Simulation summary

We ran PBE+D3 on ordered InAl0.5Ga0.5O3 (R3, rhombohedral) (remark: doubtful: it includes the strain energy of another functional's geometry) and found that its excess enthalpy over a mechanical mixture of R3c InAlO3 and R3c InGaO3 is 3.730 meV/atom.